Relaxed structures from a DFT study of the reaction Si-H* + SiH(NMe2)3 → Si-NMe2* + SiH2(NMe2)2 (ligand's swap with surface hydrogen) on Si(100)-(2×1), with one H on each dimer atom

They can include metastable forms, forms that only their symmetry keeps from distorting, and reference structures, such as a clean host or a free molecule. Many lattices were held, and may come from another functional. Learned potentials proposed many of the starting structures, and made any amorphous part.

A slab (6 C, 43 H, 3 N and 57 Si atoms), relaxed in r2SCAN+rVV10 with the first 32 atoms held:
109
Lattice="10.8715 0 0 0 10.8715 0 0 0 30" pbc="T T F"
H 0.806 0.806 6.005
H 6.239 0.804 6
H 1.912 1.912 6.005
H 7.35 1.914 6
H 3.524 3.524 6.005
H 8.957 3.522 6
H 4.63 4.63 6.005
H 10.068 4.632 6
H 0.804 6.239 6
H 6.242 6.242 6.005
H 7.348 7.348 6.005
H 1.914 7.35 6
H 3.522 8.957 6
H 8.959 8.959 6.005
H 4.632 10.068 6
H 10.066 10.066 6.005
Si 0 0 6.928
Si 5.436 0 6.928
Si 2.718 2.718 6.928
Si 8.154 2.718 6.928
Si 0 5.436 6.928
Si 5.436 5.436 6.928
Si 2.718 8.154 6.928
Si 8.154 8.154 6.928
Si 4.077 1.359 8.287
Si 9.513 1.359 8.287
Si 1.359 4.077 8.287
Si 6.795 4.077 8.287
Si 4.077 6.795 8.287
Si 9.513 6.795 8.287
Si 1.359 9.513 8.287
Si 6.795 9.513 8.287
Si 8.129 0.024 9.643
Si 5.461 2.694 9.642
Si 10.846 2.743 9.642
Si 8.176 5.413 9.641
Si 2.695 5.458 9.643
Si 0.021 8.132 9.642
Si 5.415 8.176 9.643
Si 2.742 10.849 9.639
Si 1.361 1.361 10.909
Si 4.08 4.076 10.915
Si 6.798 6.794 10.918
Si 9.508 9.512 10.916
Si 6.797 1.361 11.086
Si 9.506 4.076 11.082
Si 1.356 6.793 11.08
Si 4.079 9.515 11.079
Si -0.001 0.004 12.22
Si 2.722 2.715 12.225
Si 5.439 5.434 12.232
Si 8.151 8.155 12.237
Si 5.439 0 12.483
Si 8.152 2.721 12.493
Si 10.863 5.435 12.479
Si 2.719 8.154 12.472
Si 9.598 1.285 13.721
Si 4.003 1.434 13.721
Si 1.434 4.001 13.706
Si 6.712 4.154 13.739
Si 4.153 6.724 13.713
Si 9.431 6.869 13.728
Si 6.874 9.442 13.732
Si 1.279 9.585 13.701
Si 2.213 0.492 14.919
Si 0.528 2.207 14.929
Si 4.902 3.237 14.939
Si 3.211 4.942 14.924
Si 5.933 7.655 14.943
Si 10.37 8.661 14.932
Si 8.675 10.368 14.936
Si 7.637 5.95 14.953
H 2.571 0.085 16.309
H 0.193 2.587 16.332
H 5.223 2.881 16.349
H 2.83 5.312 16.32
H 5.534 8.031 16.331
H 10.756 8.292 16.327
H 8.328 10.761 16.332
H 8.012 5.578 16.351
H 8.871 2.306 16.84
H 5.853 0.427 17.062
H 7.184 2.761 17.139
C 8.117 2.466 17.625
H 3.694 1.125 17.88
H 8.167 9.289 18.031
H 8.456 3.315 18.238
H 6.962 8.021 18.314
H 9.893 0.512 18.414
N 7.92 1.281 18.432
Si 6.376 0.54 18.46
H 3.484 2.634 18.787
C 7.481 8.876 18.775
C 3.833 1.593 18.857
C 9.114 0.851 19.119
N 5.226 1.54 19.24
N 6.55 9.888 19.234
H 3.178 1.074 19.576
H 8.085 8.483 19.607
H 9.546 1.675 19.706
H 4.981 8.547 19.721
H 8.887 0.032 19.802
C 5.57 9.366 20.162
C 5.505 2.187 20.503
H 5.175 3.235 20.485
H 4.88 10.155 20.469
H 6.58 2.173 20.703
H 6.058 8.97 21.065
H 4.994 1.696 21.348

A slab (6 C, 43 H, 3 N and 57 Si atoms), relaxed in r2SCAN+rVV10 with the first 32 atoms held:
109
Lattice="10.8715 0 0 0 10.8715 0 0 0 30" pbc="T T F"
H 0.806 0.806 6.005
H 6.239 0.804 6
H 1.912 1.912 6.005
H 7.35 1.914 6
H 3.524 3.524 6.005
H 8.957 3.522 6
H 4.63 4.63 6.005
H 10.068 4.632 6
H 0.804 6.239 6
H 6.242 6.242 6.005
H 7.348 7.348 6.005
H 1.914 7.35 6
H 3.522 8.957 6
H 8.959 8.959 6.005
H 4.632 10.068 6
H 10.066 10.066 6.005
Si 0 0 6.928
Si 5.436 0 6.928
Si 2.718 2.718 6.928
Si 8.154 2.718 6.928
Si 0 5.436 6.928
Si 5.436 5.436 6.928
Si 2.718 8.154 6.928
Si 8.154 8.154 6.928
Si 4.077 1.359 8.287
Si 9.513 1.359 8.287
Si 1.359 4.077 8.287
Si 6.795 4.077 8.287
Si 4.077 6.795 8.287
Si 9.513 6.795 8.287
Si 1.359 9.513 8.287
Si 6.795 9.513 8.287
Si 8.133 0.021 9.643
Si 5.471 2.686 9.637
Si 10.846 2.741 9.643
Si 8.176 5.412 9.646
Si 2.693 5.459 9.636
Si 0.018 8.137 9.641
Si 5.416 8.179 9.64
Si 2.73 10.853 9.648
Si 1.334 1.351 10.933
Si 4.083 4.07 10.89
Si 6.803 6.807 10.918
Si 9.51 9.515 10.926
Si 6.809 1.359 11.087
Si 9.504 4.064 11.085
Si 1.358 6.801 11.069
Si 4.083 9.52 11.073
Si 2.728 2.713 12.204
Si 5.437 5.431 12.2
Si 10.837 0.002 12.271
Si 8.152 8.172 12.255
Si 5.448 0 12.479
Si 8.183 2.681 12.513
Si 10.863 5.442 12.457
Si 2.727 8.158 12.46
Si 4.013 1.441 13.71
Si 1.443 4.013 13.665
Si 6.724 4.148 13.684
Si 4.154 6.715 13.684
Si 9.447 6.873 13.722
Si 1.306 9.59 13.706
Si 9.542 1.204 13.835
Si 6.865 9.455 13.757
Si 2.222 0.517 14.918
Si 0.533 2.23 14.875
Si 4.907 3.269 14.894
Si 3.203 4.951 14.896
Si 7.641 5.93 14.909
Si 5.932 7.622 14.912
Si 10.431 8.636 14.941
Si 8.605 10.201 15.22
H 7.174 1.887 16.183
H 8.892 2.34 16.248
H 2.575 0.146 16.324
H 0.268 2.679 16.28
H 5.263 2.945 16.304
H 2.828 5.32 16.295
H 8.002 5.517 16.301
H 5.537 7.922 16.321
H 0.029 8.175 16.287
H 7.927 9.154 16.265
H 6.006 10.282 16.59
C 8.097 1.795 16.757
N 8.453 0.363 16.889
H 10.539 0.691 17.114
H 4.677 0.947 17.587
H 9.07 8.092 17.556
C 9.715 0.231 17.665
H 7.94 2.23 17.748
Si 7.041 10.26 17.655
H 9.942 10.051 17.836
H 7.954 6.926 18.259
C 8.455 7.889 18.43
C 5.112 1.224 18.548
H 5.284 2.312 18.539
H 9.61 0.738 18.629
N 7.489 8.945 18.672
N 6.335 0.49 18.787
H 4.367 1.017 19.333
H 9.115 7.772 19.301
H 6.193 7.607 19.66
C 6.656 8.592 19.817
C 6.956 0.852 20.041
H 5.865 9.324 19.966
H 7.262 1.911 20.057
H 7.838 0.236 20.229
H 7.259 8.533 20.735
H 6.264 0.708 20.886

A slab (6 C, 43 H, 3 N and 57 Si atoms), relaxed in r2SCAN+rVV10 with the first 32 atoms held:
109
Lattice="10.8715 0 0 0 10.8715 0 0 0 30" pbc="T T F"
H 0.806 0.806 6.005
H 6.239 0.804 6
H 1.912 1.912 6.005
H 7.35 1.914 6
H 3.524 3.524 6.005
H 8.957 3.522 6
H 4.63 4.63 6.005
H 10.068 4.632 6
H 0.804 6.239 6
H 6.242 6.242 6.005
H 7.348 7.348 6.005
H 1.914 7.35 6
H 3.522 8.957 6
H 8.959 8.959 6.005
H 4.632 10.068 6
H 10.066 10.066 6.005
Si 0 0 6.928
Si 5.436 0 6.928
Si 2.718 2.718 6.928
Si 8.154 2.718 6.928
Si 0 5.436 6.928
Si 5.436 5.436 6.928
Si 2.718 8.154 6.928
Si 8.154 8.154 6.928
Si 4.077 1.359 8.287
Si 9.513 1.359 8.287
Si 1.359 4.077 8.287
Si 6.795 4.077 8.287
Si 4.077 6.795 8.287
Si 9.513 6.795 8.287
Si 1.359 9.513 8.287
Si 6.795 9.513 8.287
Si 8.133 0.02 9.642
Si 5.47 2.687 9.637
Si 10.847 2.741 9.644
Si 8.176 5.413 9.648
Si 2.694 5.459 9.636
Si 0.018 8.136 9.641
Si 5.415 8.179 9.641
Si 2.733 10.852 9.647
Si 1.338 1.35 10.929
Si 4.082 4.071 10.891
Si 6.802 6.808 10.922
Si 9.51 9.515 10.926
Si 6.809 1.359 11.086
Si 9.504 4.064 11.087
Si 1.358 6.8 11.069
Si 4.083 9.519 11.076
Si 2.728 2.713 12.204
Si 5.437 5.43 12.202
Si 10.84 0.002 12.267
Si 8.151 8.175 12.258
Si 5.449 0 12.482
Si 8.181 2.68 12.51
Si 10.864 5.442 12.46
Si 2.724 8.157 12.462
Si 4.011 1.441 13.71
Si 1.44 4.009 13.667
Si 6.723 4.145 13.685
Si 4.151 6.712 13.686
Si 9.444 6.872 13.724
Si 1.301 9.589 13.708
Si 9.541 1.202 13.825
Si 6.86 9.451 13.767
Si 2.221 0.514 14.917
Si 0.529 2.223 14.875
Si 4.906 3.265 14.897
Si 3.201 4.946 14.898
Si 7.641 5.925 14.911
Si 5.929 7.615 14.92
Si 10.426 8.635 14.946
Si 8.607 10.212 15.21
H 7.208 1.886 16.127
H 2.574 0.149 16.324
H 8.916 2.353 16.307
H 0.266 2.671 16.279
H 5.26 2.94 16.307
H 2.827 5.316 16.297
H 8.008 5.507 16.299
H 5.527 7.913 16.327
H 0.023 8.179 16.293
H 7.902 9.158 16.282
H 6.001 10.282 16.553
C 8.098 1.786 16.752
N 8.455 0.354 16.867
H 10.547 0.65 17.11
H 8.989 7.98 17.488
H 4.682 0.9 17.581
Si 7.046 10.205 17.611
C 9.709 0.207 17.654
H 7.876 2.189 17.743
H 9.916 10.023 17.835
H 7.909 6.844 18.294
C 8.415 7.814 18.397
C 5.134 1.178 18.535
H 5.314 2.265 18.516
H 9.601 0.721 18.613
N 7.457 8.877 18.632
N 6.35 0.432 18.762
H 9.117 7.733 19.241
H 4.397 0.985 19.331
H 6.183 7.561 19.672
C 6.64 8.552 19.797
H 5.846 9.283 19.934
C 6.98 0.783 20.015
H 7.296 1.84 20.036
H 7.859 0.159 20.196
H 7.251 8.521 20.712
H 6.293 0.642 20.864

A slab (6 C, 43 H, 3 N and 57 Si atoms), relaxed in r2SCAN+rVV10 with the first 32 atoms held:
109
Lattice="10.8715 0 0 0 10.8715 0 0 0 30" pbc="T T F"
H 0.806 0.806 6.005
H 6.239 0.804 6
H 1.912 1.912 6.005
H 7.35 1.914 6
H 3.524 3.524 6.005
H 8.957 3.522 6
H 4.63 4.63 6.005
H 10.068 4.632 6
H 0.804 6.239 6
H 6.242 6.242 6.005
H 7.348 7.348 6.005
H 1.914 7.35 6
H 3.522 8.957 6
H 8.959 8.959 6.005
H 4.632 10.068 6
H 10.066 10.066 6.005
Si 0 0 6.928
Si 5.436 0 6.928
Si 2.718 2.718 6.928
Si 8.154 2.718 6.928
Si 0 5.436 6.928
Si 5.436 5.436 6.928
Si 2.718 8.154 6.928
Si 8.154 8.154 6.928
Si 4.077 1.359 8.287
Si 9.513 1.359 8.287
Si 1.359 4.077 8.287
Si 6.795 4.077 8.287
Si 4.077 6.795 8.287
Si 9.513 6.795 8.287
Si 1.359 9.513 8.287
Si 6.795 9.513 8.287
Si 8.13 0.023 9.643
Si 5.461 2.691 9.64
Si 10.848 2.74 9.643
Si 8.175 5.416 9.642
Si 2.695 5.458 9.641
Si 0.021 8.131 9.64
Si 5.413 8.179 9.644
Si 2.743 10.849 9.641
Si 1.36 1.356 10.915
Si 4.078 4.071 10.91
Si 6.797 6.801 10.92
Si 9.512 9.512 10.915
Si 6.794 1.358 11.085
Si 9.504 4.073 11.079
Si 1.358 6.796 11.078
Si 4.081 9.52 11.084
Si 2.72 2.715 12.229
Si 5.439 5.428 12.221
Si 8.152 8.165 12.241
Si 0.001 10.867 12.228
Si 5.441 0.002 12.496
Si 8.155 2.71 12.487
Si 10.866 5.432 12.469
Si 2.72 8.158 12.472
Si 9.581 1.261 13.721
Si 3.997 1.439 13.734
Si 1.426 4 13.706
Si 6.714 4.147 13.726
Si 4.154 6.719 13.696
Si 9.436 6.863 13.713
Si 1.286 9.585 13.719
Si 6.88 9.446 13.753
Si 2.203 0.507 14.943
Si 0.499 2.211 14.923
Si 4.899 3.256 14.941
Si 3.202 4.951 14.917
Si 7.646 5.939 14.934
Si 5.937 7.633 14.925
Si 10.389 8.627 14.94
Si 8.689 10.333 14.999
H 6.487 0.871 15.968
H 2.573 0.131 16.342
H 0.133 2.609 16.315
H 2.822 5.333 16.311
H 8.034 5.562 16.327
H 5.51 7.965 16.311
H 10.798 8.204 16.313
H 5.237 2.925 16.358
H 7.763 2.01 16.463
N 8.251 10.804 16.61
C 7.302 1.029 16.683
H 9.901 9.983 17.623
H 9.808 0.885 17.716
H 6.857 1.082 17.683
H 5.067 5.834 17.711
H 5.472 9.859 17.743
C 9.215 10.829 17.699
H 7.425 8.405 18.27
H 6.664 6.163 18.408
H 3.15 7.377 18.418
C 5.592 6.188 18.615
Si 6.115 8.941 18.72
H 8.685 10.746 18.657
N 5.186 7.523 18.994
C 3.773 7.634 19.289
H 5.139 0.657 19.358
H 5.379 5.471 19.42
H 3.526 8.656 19.591
H 3.486 6.965 20.112
N 6.298 9.949 20.094
C 5.677 0.371 20.265
H 6.423 1.151 20.479
H 4.958 0.368 21.098
H 7.456 8.508 21.083
C 6.995 9.481 21.273
H 7.79 10.181 21.57
H 6.316 9.366 22.131

A slab (6 C, 43 H, 3 N and 57 Si atoms), relaxed in r2SCAN+rVV10 with the first 32 atoms held:
109
Lattice="10.8715 0 0 0 10.8715 0 0 0 30" pbc="T T F"
H 0.806 0.806 6.005
H 6.239 0.804 6
H 1.912 1.912 6.005
H 7.35 1.914 6
H 3.524 3.524 6.005
H 8.957 3.522 6
H 4.63 4.63 6.005
H 10.068 4.632 6
H 0.804 6.239 6
H 6.242 6.242 6.005
H 7.348 7.348 6.005
H 1.914 7.35 6
H 3.522 8.957 6
H 8.959 8.959 6.005
H 4.632 10.068 6
H 10.066 10.066 6.005
Si 0 0 6.928
Si 5.436 0 6.928
Si 2.718 2.718 6.928
Si 8.154 2.718 6.928
Si 0 5.436 6.928
Si 5.436 5.436 6.928
Si 2.718 8.154 6.928
Si 8.154 8.154 6.928
Si 4.077 1.359 8.287
Si 9.513 1.359 8.287
Si 1.359 4.077 8.287
Si 6.795 4.077 8.287
Si 4.077 6.795 8.287
Si 9.513 6.795 8.287
Si 1.359 9.513 8.287
Si 6.795 9.513 8.287
Si 8.13 0.023 9.643
Si 5.461 2.691 9.64
Si 10.848 2.74 9.643
Si 8.175 5.416 9.642
Si 2.695 5.458 9.641
Si 0.022 8.13 9.64
Si 5.413 8.178 9.644
Si 2.743 10.849 9.641
Si 1.36 1.355 10.915
Si 4.077 4.07 10.91
Si 6.797 6.801 10.921
Si 9.512 9.511 10.916
Si 6.794 1.358 11.085
Si 9.504 4.073 11.079
Si 1.358 6.795 11.078
Si 4.081 9.519 11.083
Si 2.719 2.714 12.228
Si 5.438 5.427 12.221
Si 8.152 8.165 12.242
Si 0.001 10.867 12.229
Si 5.441 0.001 12.495
Si 8.155 2.71 12.487
Si 10.865 5.433 12.47
Si 2.719 8.158 12.472
Si 9.581 1.261 13.72
Si 3.997 1.439 13.734
Si 1.425 3.999 13.705
Si 6.713 4.147 13.725
Si 4.153 6.719 13.695
Si 9.435 6.863 13.716
Si 1.286 9.585 13.72
Si 6.879 9.447 13.752
Si 2.204 0.506 14.944
Si 0.5 2.21 14.923
Si 4.898 3.257 14.94
Si 3.2 4.952 14.915
Si 7.645 5.938 14.936
Si 5.938 7.631 14.922
Si 10.388 8.629 14.942
Si 8.687 10.335 14.999
H 6.498 0.9 15.947
H 2.576 0.134 16.343
H 0.133 2.608 16.315
H 2.819 5.332 16.309
H 8.023 5.56 16.331
H 5.512 7.96 16.309
H 10.801 8.21 16.316
H 5.233 2.929 16.358
H 7.779 2.023 16.466
N 8.244 10.812 16.606
C 7.305 1.045 16.673
H 5.322 9.936 17.619
H 9.868 9.965 17.638
H 9.8 0.869 17.733
H 6.848 1.096 17.668
H 5 5.901 17.729
C 9.194 10.821 17.707
H 3.018 7.419 18.232
H 7.263 8.545 18.33
H 6.546 6.3 18.5
C 5.464 6.305 18.645
Si 5.917 9.071 18.672
H 8.649 10.746 18.658
N 5.003 7.642 18.943
H 4.879 0.803 19.135
C 3.569 7.729 19.134
H 3.277 8.756 19.373
H 5.222 5.614 19.465
H 3.24 7.088 19.963
N 5.995 10.136 20.013
C 5.359 0.56 20.086
H 6.087 1.353 20.314
H 4.588 0.589 20.872
H 7.09 8.745 21.137
C 6.612 9.721 21.255
H 7.38 10.439 21.578
H 5.875 9.634 22.068

A slab (6 C, 43 H, 3 N and 57 Si atoms), relaxed in r2SCAN+rVV10 with the first 32 atoms held:
109
Lattice="10.8715 0 0 0 10.8715 0 0 0 30" pbc="T T F"
H 0.806 0.806 6.005
H 6.239 0.804 6
H 1.912 1.912 6.005
H 7.35 1.914 6
H 3.524 3.524 6.005
H 8.957 3.522 6
H 4.63 4.63 6.005
H 10.068 4.632 6
H 0.804 6.239 6
H 6.242 6.242 6.005
H 7.348 7.348 6.005
H 1.914 7.35 6
H 3.522 8.957 6
H 8.959 8.959 6.005
H 4.632 10.068 6
H 10.066 10.066 6.005
Si 0 0 6.928
Si 5.436 0 6.928
Si 2.718 2.718 6.928
Si 8.154 2.718 6.928
Si 0 5.436 6.928
Si 5.436 5.436 6.928
Si 2.718 8.154 6.928
Si 8.154 8.154 6.928
Si 4.077 1.359 8.287
Si 9.513 1.359 8.287
Si 1.359 4.077 8.287
Si 6.795 4.077 8.287
Si 4.077 6.795 8.287
Si 9.513 6.795 8.287
Si 1.359 9.513 8.287
Si 6.795 9.513 8.287
Si 8.129 0.024 9.642
Si 5.461 2.693 9.642
Si 10.849 2.74 9.642
Si 8.177 5.411 9.642
Si 2.696 5.457 9.642
Si 0.022 8.133 9.642
Si 5.413 8.178 9.641
Si 2.741 10.848 9.642
Si 1.359 1.359 10.915
Si 4.08 4.074 10.914
Si 6.796 6.796 10.913
Si 9.509 9.514 10.916
Si 6.795 1.359 11.085
Si 9.51 4.072 11.081
Si 1.36 6.796 11.078
Si 4.08 9.515 11.082
Si 10.865 0.004 12.23
Si 2.725 2.712 12.227
Si 5.439 5.436 12.226
Si 8.151 8.154 12.23
Si 5.438 0 12.488
Si 8.152 2.716 12.49
Si -0.001 5.434 12.472
Si 2.72 8.155 12.476
Si 9.587 1.282 13.736
Si 4.004 1.436 13.732
Si 1.438 4.002 13.704
Si 6.716 4.155 13.725
Si 4.154 6.72 13.713
Si 9.437 6.866 13.714
Si 6.872 9.434 13.729
Si 1.282 9.589 13.709
Si 2.202 0.506 14.93
Si 0.518 2.219 14.928
Si 4.923 3.238 14.941
Si 3.217 4.936 14.927
Si 7.646 5.947 14.935
Si 5.94 7.641 14.939
Si 10.376 8.648 14.928
Si 8.675 10.344 14.941
H 2.532 0.125 16.332
H 0.187 2.611 16.328
H 5.293 2.882 16.341
H 2.824 5.318 16.316
H 8.023 5.592 16.335
H 5.565 7.996 16.34
H 10.754 8.273 16.323
H 8.314 10.68 16.347
H 5.854 10.591 16.669
H 7.533 1.954 17.008
H 4.689 0.94 17.217
H 8.302 3.523 17.316
C 5.202 0.024 17.508
H 9.234 2.024 17.498
H 4.448 10.102 17.63
C 8.244 2.476 17.656
H 4.792 4.653 17.946
H 3.106 2.776 18.17
H 7.353 9.538 18.452
N 5.943 0.226 18.729
H 6.378 4.441 18.708
C 5.31 4.248 18.828
N 7.838 2.37 19.038
N 5.066 2.826 18.957
C 3.656 2.513 19.087
C 6.619 9.901 19.188
H 3.514 1.445 19.271
H 5.901 9.088 19.371
Si 6.302 1.737 19.452
H 8.732 4.159 19.748
H 4.952 4.813 19.704
H 9.737 2.704 19.882
H 3.192 3.067 19.917
C 8.705 3.076 19.954
H 7.151 10.098 20.123
H 6.392 1.516 20.923
H 8.365 2.936 20.982

A slab (6 C, 43 H, 3 N and 57 Si atoms), relaxed in r2SCAN+rVV10 with the first 32 atoms held:
109
Lattice="10.8715 0 0 0 10.8715 0 0 0 30" pbc="T T F"
H 0.806 0.806 6.005
H 6.239 0.804 6
H 1.912 1.912 6.005
H 7.35 1.914 6
H 3.524 3.524 6.005
H 8.957 3.522 6
H 4.63 4.63 6.005
H 10.068 4.632 6
H 0.804 6.239 6
H 6.242 6.242 6.005
H 7.348 7.348 6.005
H 1.914 7.35 6
H 3.522 8.957 6
H 8.959 8.959 6.005
H 4.632 10.068 6
H 10.066 10.066 6.005
Si 0 0 6.928
Si 5.436 0 6.928
Si 2.718 2.718 6.928
Si 8.154 2.718 6.928
Si 0 5.436 6.928
Si 5.436 5.436 6.928
Si 2.718 8.154 6.928
Si 8.154 8.154 6.928
Si 4.077 1.359 8.287
Si 9.513 1.359 8.287
Si 1.359 4.077 8.287
Si 6.795 4.077 8.287
Si 4.077 6.795 8.287
Si 9.513 6.795 8.287
Si 1.359 9.513 8.287
Si 6.795 9.513 8.287
Si 8.128 0.024 9.642
Si 5.46 2.694 9.642
Si 10.849 2.74 9.642
Si 8.177 5.411 9.641
Si 2.696 5.457 9.643
Si 0.022 8.132 9.641
Si 5.413 8.178 9.642
Si 2.742 10.848 9.642
Si 1.362 1.359 10.915
Si 4.08 4.075 10.917
Si 6.795 6.793 10.913
Si 9.509 9.513 10.913
Si 6.792 1.359 11.086
Si 9.509 4.072 11.081
Si 1.361 6.797 11.079
Si 4.08 9.516 11.083
Si 10.867 0.004 12.224
Si 2.725 2.713 12.233
Si 5.439 5.434 12.231
Si 8.152 8.153 12.227
Si 5.435 0.002 12.493
Si 8.149 2.716 12.488
Si -0.001 5.434 12.47
Si 2.722 8.157 12.478
Si 9.585 1.28 13.724
Si 4 1.438 13.743
Si 1.435 4.003 13.707
Si 6.714 4.152 13.73
Si 4.156 6.72 13.717
Si 9.438 6.865 13.709
Si 6.875 9.433 13.726
Si 1.282 9.592 13.708
Si 2.19 0.511 14.936
Si 0.499 2.224 14.927
Si 3.215 4.938 14.93
Si 7.653 5.941 14.936
Si 5.947 7.641 14.94
Si 10.376 8.647 14.922
Si 8.679 10.345 14.933
Si 4.919 3.242 14.954
H 2.526 0.118 16.336
H 0.128 2.633 16.312
H 2.83 5.318 16.323
H 8.046 5.573 16.328
H 5.571 8.01 16.338
H 10.759 8.27 16.317
H 8.329 10.692 16.337
H 5.282 2.906 16.361
H 6.004 0.442 16.598
H 7.843 2.205 17.007
H 4.443 0.603 17.418
C 5.494 0.318 17.559
H 10.664 0.17 17.727
H 5.514 10.117 17.812
H 6.919 4.32 18.164
H 8.853 9.324 18.273
Si 7.721 1.728 18.417
H 10.491 1.782 18.454
C 10.282 0.72 18.605
N 6.115 1.143 18.57
N 8.865 0.506 18.801
C 8.53 9.999 19.082
C 7.384 4.339 19.153
H 8.111 5.164 19.168
H 7.451 9.888 19.204
N 8.022 3.07 19.434
H 10.859 0.383 19.479
H 4.382 1.426 19.729
C 5.429 1.109 19.843
H 6.598 4.573 19.888
H 9.016 9.657 20.008
H 5.418 0.101 20.29
H 5.914 1.787 20.55
C 8.662 3.016 20.729
H 9.459 3.77 20.808
H 9.103 2.03 20.888
H 7.949 3.21 21.547

A slab (6 C, 43 H, 3 N and 57 Si atoms), relaxed in r2SCAN+rVV10 with the first 32 atoms held:
109
Lattice="10.8715 0 0 0 10.8715 0 0 0 30" pbc="T T F"
H 0.806 0.806 6.005
H 6.239 0.804 6
H 1.912 1.912 6.005
H 7.35 1.914 6
H 3.524 3.524 6.005
H 8.957 3.522 6
H 4.63 4.63 6.005
H 10.068 4.632 6
H 0.804 6.239 6
H 6.242 6.242 6.005
H 7.348 7.348 6.005
H 1.914 7.35 6
H 3.522 8.957 6
H 8.959 8.959 6.005
H 4.632 10.068 6
H 10.066 10.066 6.005
Si 0 0 6.928
Si 5.436 0 6.928
Si 2.718 2.718 6.928
Si 8.154 2.718 6.928
Si 0 5.436 6.928
Si 5.436 5.436 6.928
Si 2.718 8.154 6.928
Si 8.154 8.154 6.928
Si 4.077 1.359 8.287
Si 9.513 1.359 8.287
Si 1.359 4.077 8.287
Si 6.795 4.077 8.287
Si 4.077 6.795 8.287
Si 9.513 6.795 8.287
Si 1.359 9.513 8.287
Si 6.795 9.513 8.287
Si 8.13 0.023 9.643
Si 5.461 2.693 9.641
Si 10.85 2.741 9.643
Si 8.178 5.411 9.64
Si 2.695 5.458 9.642
Si 0.022 8.132 9.642
Si 5.412 8.178 9.642
Si 2.74 10.849 9.641
Si 1.361 1.359 10.917
Si 4.079 4.074 10.912
Si 6.796 6.794 10.909
Si 9.511 9.513 10.918
Si 6.795 1.358 11.084
Si 9.512 4.075 11.081
Si 1.359 6.798 11.081
Si 4.075 9.515 11.082
Si 10.869 0.004 12.232
Si 2.726 2.713 12.23
Si 5.437 5.437 12.222
Si 8.153 8.148 12.227
Si 5.434 -0.001 12.485
Si 8.154 2.716 12.484
Si 0 5.437 12.476
Si 2.716 8.158 12.483
Si 9.587 1.282 13.729
Si 4.003 1.434 13.735
Si 1.439 4.003 13.707
Si 6.719 4.157 13.715
Si 4.154 6.719 13.713
Si 9.437 6.869 13.722
Si 6.869 9.429 13.715
Si 1.278 9.593 13.724
Si 2.202 0.511 14.945
Si 0.51 2.225 14.933
Si 4.929 3.24 14.934
Si 3.221 4.935 14.93
Si 7.648 5.939 14.939
Si 5.944 7.638 14.936
Si 10.361 8.661 14.94
Si 8.653 10.356 14.932
H 2.56 0.13 16.343
H 0.156 2.639 16.321
H 5.312 2.896 16.335
H 2.846 5.309 16.326
H 8.019 5.558 16.335
H 5.561 7.994 16.333
H 10.737 8.286 16.335
H 8.252 10.704 16.323
H 8.512 2.085 16.864
H 5.599 10.158 17.282
H 10.411 0.434 17.441
H 4.954 0.933 17.428
C 8.271 2.085 17.941
H 7.193 2.224 18.042
C 5.136 10.866 17.976
H 4.155 10.461 18.265
H 8.775 2.957 18.384
H 7.631 9.272 18.39
C 10.099 0.591 18.488
N 8.682 0.862 18.593
H 10.698 1.425 18.883
N 5.981 0.19 19.133
H 10.356 10.562 19.053
Si 7.608 10.53 19.189
H 5.303 2.126 19.691
C 5.435 1.112 20.104
H 4.452 0.773 20.459
H 7.251 8.24 20.653
N 8.151 10.129 20.761
H 6.098 1.185 20.971
H 9.121 1.069 21.141
C 7.704 8.906 21.392
C 8.815 0.164 21.67
H 8.545 8.373 21.857
H 9.712 10.571 22.105
H 6.955 9.095 22.178
H 8.163 0.459 22.508
